Calculated properties

Q: What does HSE06 give for MgZn3S2Te2 in Amm2?
A: The E_f is -0.84 eV per atom.

Task: estimate the r2SCAN+rVV10 result for AgMnAlTe₃ in Cm (remark: not the ground state).
Answer: E_f -0.43 eV per atom

Task: estimate the r²SCAN result for Mo₃Ru in P2/m.
Answer: average DOS within approximately ±0.2 eV of the Fermi level 0.921 states/eV per atom and mean Fermi speed 4.513 10⁵ m/s

Task: estimate the PET-OMat-S (machine-learned potential) result for Al₄NP₃ in Cm.
Answer: incompressibility 93 GPa

Q: What does SG4 give for BaMg5P4 in P-3m1?
A: The orientationally averaged effective hole mass (harmonic average) is 0.286 m₀, the Hill shear modulus is 33.10 GPa, the Hill Young's modulus EH is 83.96 GPa, the second-order elastic constant C11 is 103.6 GPa and the second-order elastic constant C12 is 49.47 GPa.

Q: What does AM05 give for SrZrAu2 in P4/mmm (remark: without LO-TO splitting)?
A: The maximum zone-center phonon frequency (no LO-TO splitting) is 156 cm⁻¹.

Q: What does r²SCAN give for Ta₃VN₂ in P3m1?
A: The ρ0 × λ (∥ c) is 9.380 10⁻¹⁶ Ω m².

Task: estimate the LDA result for Cd5Se4Te in I4/m.
Answer: average DOS within approximately ±0.4 eV of the Fermi level 0.376 states/eV per atom

Q: What does r²SCAN give for barium zinc oxysulfide in P3m1?
A: The E_f is -1.97 eV per atom.

Task: estimate the rVV10 result for ZrPt2S2Te4 in P3m1.
Answer: E_f -0.49 eV per atom

Q: What does r²SCAN give for BaAuInGa2 in Imm2?
A: The calculated density is 8.032 g/cm³, the average nearest-neighbor distance is 2.845 Å, the lattice parameter a is 4.589 Å, the lattice parameter b is 4.637 Å, the unit cell dimension c is 11.44 Å and the average Au-site bond length (5 nearest neighbors) is 2.724 Å.

Task: estimate the GGA-PBEsol result for SrAlSiP3 in P21.
Answer: low-frequency dielectric constant 14.0

Task: estimate the HSE06 result for ordered Sn₀.₂₅Ge₀.₁₂₅Si₀.₆₂₅ in P3m1 (-1.6% biaxial strain in the (0001) plane) (remark: doubtful).
Answer: calculated band gap Eg 0.27 eV

Q: What does BEEF-vdW give for TiNbCu₃Al in Amm2?
A: The cell volume per atom is 14.6 Å³ per atom.

Task: estimate the PBE0+SOC result for monoclinic AlNbO4 in C2/m (+3% uniaxial strain along [010]).
Answer: calculated band gap Eg 5.79 eV

Q: What does PBEsol+DMFT give for ZrHfNi₂Ge₄ in P4mm?
A: The maximum long-time d-shell magnetic moment in the paramagnetic phase is 0.093 μ_B, the largest equal-time local magnetic moment of any d shell is 0.994 μ_B and the QP mass enhancement is 1.176.

Q: What does WC give for CaLaAsTe in R3m?
A: The orientationally averaged effective hole mass (harmonic average) is 0.469 m₀.

Task: estimate the MACE-MPA-0+D3(BJ) (machine-learned potential) result for 1T-PtS2 in P-3m1 (+2.25% shear strain between [1-100] and [0001]).
Answer: energy difference ΔE with respect to the unstrained lattice 0.405 meV/atom and τ_shear 0.302 GPa

Task: estimate the GGA-PBEsol result for Sr₂SiS₄ in Ama2 (remark: without LO-TO splitting).
Answer: maximum zone-center phonon frequency (no LO-TO splitting) 522 cm⁻¹

Q: What does PET-OMAD-S+D3(BJ) (machine-learned potential) give for Ga5BP6 in Pmm2?
A: The Hill shear modulus is 51.98 GPa, the Hill Young's modulus EH is 131.4 GPa, the isotropic Poisson ratio (VRH) is 0.264, the Vickers hardness (empirical model) is 7.848 GPa, the vL (polycrystal) is 6.205 km/s and the shear sound speed (polycrystalline) is 3.514 km/s.

Task: estimate the rMS-RPBEl result for ScInAu₂O₆ in P2/m.
Answer: calculated minimum direct energy gap 0.959 eV

Task: estimate the OFR2 result for InGa₂ in R-3m.
Answer: average DOS within approximately ±0.2 eV of the Fermi level 0.368 states/eV per atom and mean Fermi speed 11.03 10⁵ m/s

Q: What does LDA give for WRu₃ in Pmmn (remark: doubtful: it includes the strain energy of another functional's geometry)?
A: The relative total energy (P63/mmc phase taken as zero) is 15.82 meV/atom.

Q: What does PET-OMat-S (machine-learned potential) give for ordered In₀.₂₅Al₀.₇₅As in P3m1?
A: The cell volume per atom is 24.9 Å³ per atom.

Task: estimate the r²SCAN result for HfTiRuPtSb₂ in Cc.
Answer: minimum optical phonon frequency ω_min at the Γ point (imaginary modes negative) 94.74 cm⁻¹

Task: estimate the r²SCAN result for CdInAlSe₄ in I-4 (remark: doubtful).
Answer: orientationally averaged effective hole mass (harmonic average) 0.405 m₀

Task: estimate the WC result for MgTi₅ in P-6m2.
Answer: average DOS within approximately ±0.2 eV of the Fermi level 1.013 states/eV per atom

Task: estimate the GGA-PBEsol result for Al5P3AsSb in R3m (remark: without LO-TO splitting).
Answer: maximum zone-center phonon frequency (no LO-TO splitting) 436 cm⁻¹

Q: What does mTASK give for Mg₂La₂CuAgP₄ in Cm?
A: The orientationally averaged effective hole mass (harmonic average) is 0.425 m₀.

Task: estimate the r²SCAN result for KTlO₂ in P-3m1.
Answer: me* 0.32 m₀

Task: estimate the LDA result for GaAl₂P₂N in Imm2.
Answer: cell volume per atom 16.5 Å³ per atom

Q: What does rSCAN give for HfNbZn₂ in Fm-3m?
A: The E_f is -0.06 eV per atom.